Within HSEsol, a neutral arsenic interstitial in ordered CaCuAs<sub>0.5</sub>Sb<sub>0.5</sub> in P-6m2, hexagonal (24-atom cell) is found to have a density of states within about 0.4 eV of the Fermi energy of 0.216 states/eV per atom.
A neutral Zn vacancy (site 2 of 2) in Mg3Cd3Zn2S8 in P-4 (32-atom cell, from the pure elements) was studied in WC (remark: doubtful: it includes the strain energy of another functional's geometry), where its E<sub>f</sub> equals 4.6 eV.
A gallium-on-germanium substitution in A15 Cr<sub>3</sub>Ge (1 in 8) was studied in HSE, where its density of states within about 0.4 eV of the Fermi energy equals 0.542 states/eV per atom.
Within HSE06+D3(BJ), a lead-on-tin substitution (next to 6 S) in SnNbS<sub>3</sub>Se in P3m1, trigonal (1 in 6) (remark: doubtful: it includes the strain energy of another functional's geometry) is found to have a substitutional energy of 1.8 eV.
A sheet of cobalt(III) chloride (CoCl<sub>3</sub>) in R-3, rhombohedral (2 layers) was studied in MVS, where its electron affinity equals 5.7 eV.
Within r²SCAN, the (010) surface of CdTe in Pnma (9.5 Å film) is found to have a γ<sub>surf</sub> of 0.2 J m-2.
Within r²SCAN, an arsenic-on-germanium substitution in Au<sub>2</sub>CaGe<sub>2</sub> in I4/mmm, tetragonal (1 in 10) is found to have a substitutional energy of -0.1 eV.
Within r²SCAN, Hf3Ti3GeSi2 in P31m is found to have a density of states within about 0.4 eV of the Fermi energy of 0.584 states/eV per atom.